DFT results

## LuIr3B2 (lutetium iridium boride) [P6/mmm, #191]
DFT (PBEsol) results
density of states within about 0.2 eV of the Fermi level: 0.308 states/eV per atom
Drude plasma energy (mean over directions): 4.481 eV
Drude plasma energy (in the basal plane): 3.090 eV
Drude plasma energy (along c): 6.414 eV
resistivity times mean free path, ρλ (mean over directions): 15.24 10⁻¹⁶ Ω m²
resistivity times mean free path, ρλ (in the basal plane): 27.09 10⁻¹⁶ Ω m²

## BaZnOSe [P3m1, #156], at the lattice parameters of BaZnOTe
DFT (LDA) results
lowest optical phonon at the zone centre (negative if imaginary): 66.69 cm⁻¹